Simulation summary

Calculations on a neutral La vacancy in La6IrO12 (space group R-3) (38-atom cell, from the pure elements) with vdW-DF-C09 (remark: doubtful: it includes the strain energy of another functional's geometry) yield an energy of formation of 12.3 eV. With DFT (PBEsol), we obtain for neutral V_As in monoclinic Cs2AsTe3 (space group P21/c, monoclinic) (24 atoms per supercell, pure elements as reference) an energy of formation of 0.5 eV. Calculations on a neutral Zr-on-Hf antisite in HfZr2MoC4 (space group R3m) (32-atom cell, from the pure elements) with DFT (PBEsol) (remark: doubtful: the cells may differ in a second way, such as a distortion that only some of them made, so their differences needn't come from the stated change) yield an energy of formation of 0.1 eV. Calculations on neutral V_Hf (site 1 of 4) in trigonal ordered Hf0.8Zr0.2S1.8Te0.2 (space group P3m1, trigonal) (45 atoms per supercell, pure elements as reference) with r2SCAN+rVV10+SOC (remark: doubtful: it includes the strain energy of another functional's geometry) yield an energy of formation of 4.8 eV. With DFT-LDA, we obtain for neutral V_Sn (next to 2 Cu and 6 Ni) in rhombohedral AgCuNiSn (space group R-3m, rhombohedral) (32 atoms per supercell, pure elements as reference) (remark: doubtful: it includes the strain energy of another functional's geometry) an energy of formation of 1.7 eV. With DFT (PBEsol), we obtain for neutral Nb_i in trigonal Fr2NbF6 (space group P-3m1, trigonal) (27 atoms per supercell, pure elements as reference) an energy of formation of 5.0 eV. With BEEF-vdW, we obtain for neutral V_Rh (site 4 of 4) in tetragonal Ta2MoRh9 (space group P4/mmm, tetragonal) (48 atoms per supercell, pure elements as reference) (remark: doubtful: it includes the strain energy of another functional's geometry) an energy of formation of 2.4 eV. Calculations on neutral Si_Ni in orthorhombic TaNiSi (space group Pnma, orthorhombic) (24 atoms per supercell, pure elements as reference) with DFT (PBEsol) yield an energy of formation of 1.1 eV. Calculations on a neutral Ga vacancy (site 7 of 8) in Mo8Ga40Ge (space group R-3) (49-atom cell, from the pure elements) with DFT-LDA (remark: doubtful: it includes the strain energy of another functional's geometry) yield an energy of formation of 1.5 eV. Calculations on a neutral Ga-on-Al antisite (site 3 of 3) in In2Ga2Al3As7 (space group Cm) (56-atom cell, from the pure elements) with DFT-LDA (remark: doubtful: it includes the strain energy of another functional's geometry) yield an energy of formation of 0.3 eV. Calculations on neutral Mn_i in orthorhombic YMnSi (space group Pnma, orthorhombic) (24 atoms per supercell, pure elements as reference) with r2SCAN+rVV10 (remark: doubtful: it includes the strain energy of another functional's geometry) yield an energy of formation of 2.6 eV. Calculations on neutral V_Ni (site 1 of 3) in hexagonal NbNi7 (space group P-6m2, hexagonal) (niobium-rich, 24 atoms/cell) with r2SCAN+SOC (remark: doubtful: it includes the strain energy of another functional's geometry) yield an energy of formation of 1.6 eV. Calculations on neutral V_Fe (site 2 of 3) in orthorhombic Fe5NiB6 (space group Amm2, orthorhombic) (36 atoms per supercell, pure elements as reference) with BEEF-vdW (remark: doubtful: it includes the strain energy of another functional's geometry) yield an energy of formation of 1.6 eV. With HSE06+D3(BJ), we obtain for a neutral Hf interstitial in Hf4S5Te3 (space group Pm) (24-atom cell, from the pure elements) (remark: doubtful: it includes the strain energy of another functional's geometry) an energy of formation of -0.8 eV. Calculations on neutral Y_Sc in rhombohedral YScO2 (space group R-3m, rhombohedral) (28 atoms per supercell, pure elements as reference) with HSE06 hybrid DFT (remark: doubtful: it includes the strain energy of another functional's geometry) yield an energy of formation of 0.2 eV. Calculations on neutral Ta_Al (site 1 of 2) in tetragonal TaIr5Al4 (space group P4/mmm, tetragonal) (40 atoms per supercell, pure elements as reference) with SCAN+rVV10 (remark: doubtful: it includes the strain energy of another functional's geometry) yield an energy of formation of 1.3 eV. Calculations on neutral Sn_Zr in monoclinic SnZr2MoS8 (space group C2/m, monoclinic) (24 atoms per supercell, pure elements as reference) with DFT (PBEsol) yield an energy of formation of 3.5 eV. With DFT (PBEsol), we obtain for neutral V_Zn in hexagonal KZnSb (space group P-6m2, hexagonal) (24 atoms per supercell, pure elements as reference) (remark: doubtful) an energy of formation of 1.2 eV. With optB86b-vdW, we obtain for neutral Pt_Al (next to 6 Al, 6 Ni and 2 Pt) in orthorhombic PtNi5Al6 (space group Pmmm, orthorhombic) (24 atoms per supercell, pure elements as reference) (remark: doubtful: it includes the strain energy of another functional's geometry) an energy of formation of 0.7 eV. With MACE-MPA-0 (machine-learned potential), we obtain for neutral Kr_i in monoclinic PdCuP2O7 (space group C2, monoclinic) (33 atoms per supercell, pure elements as reference) (remark: not the ground state) an energy of formation of 2.7 eV. Calculations on neutral Ni_Cu in tetragonal NiCu2In (space group P4/mmm, tetragonal) (32 atoms per supercell, pure elements as reference) with DFT (PBEsol) yield an energy of formation of -0.2 eV. With HSE06 hybrid DFT, we obtain for a neutral P-on-Al antisite (site 3 of 3) in InAl3P2As2 (space group P1) (32-atom cell, from the pure elements) (remark: doubtful: it includes the strain energy of another functional's geometry) an energy of formation of 3.4 eV. Calculations on neutral Nb_Pd in tetragonal NbPd2Al (space group P4/mmm, tetragonal) (32 atoms per supercell, pure elements as reference) with HSE06 hybrid DFT (remark: doubtful: it includes the strain energy of another functional's geometry) yield an energy of formation of 1.7 eV. Calculations on a neutral Se vacancy (site 3 of 4) in HfSn4S6Se4 (space group P3m1) (45-atom cell, from the pure elements) with r2SCAN+rVV10 (remark: doubtful: it includes the strain energy of another functional's geometry) yield an energy of formation of 1.6 eV. With PET-MAD-S 1.6 (machine-learned potential), we obtain for neutral V_N (site 4 of 5) in monoclinic Nb5WCN5 (space group Cm, monoclinic) (36 atoms per supercell, pure elements as reference) an energy of formation of 1.5 eV. With r2SCAN+SOC, we obtain for neutral V_Ti in orthorhombic ordered Zr0.5Ti0.5AsTe (space group Imm2, orthorhombic) (30 atoms per supercell, pure elements as reference) (remark: doubtful: it includes the strain energy of another functional's geometry) an energy of formation of 4.4 eV. Calculations on neutral Mg_i in trigonal Mg3ZnAl3Ge2 (space group P31m, trigonal) (27 atoms per supercell, pure elements as reference) with r2SCAN+SOC (remark: doubtful: it includes the strain energy of another functional's geometry) yield an energy of formation of 3.1 eV. With SOGGA, we obtain for neutral V_La in orthorhombic La2PtPd5 (space group Pbam, orthorhombic) (32 atoms per supercell, pure elements as reference) (remark: doubtful: it includes the strain energy of another functional's geometry) an energy of formation of 6.3 eV. Calculations on neutral Ga_Sb in triclinic ordered In0.6Ga0.4P0.8Sb0.2 (space group P1, triclinic) (40 atoms per supercell, pure elements as reference) with mBEEF (remark: doubtful: it includes the strain energy of another functional's geometry) yield an energy of formation of 1.7 eV. With DFT (PBEsol), we obtain for neutral V_Sb (site 2 of 4) in rhombohedral ordered In0.8Ga0.2As0.2Sb0.8 (space group R3m, rhombohedral) (30 atoms per supercell, pure elements as reference) an energy of formation of 2.1 eV. With HSE06 hybrid DFT, we obtain for neutral V_N (site 1 of 4) in triclinic ordered Hf0.875Zr0.125N (space group P-1, triclinic) (32 atoms per supercell, pure elements as reference) (remark: doubtful: it includes the strain energy of another functional's geometry) an energy of formation of 3.1 eV. With r2SCAN meta-GGA, we obtain for neutral O_i in rhombohedral BaCu (space group R-3m, rhombohedral) (barium-rich, 28 atoms/cell) an energy of formation of -4.7 eV.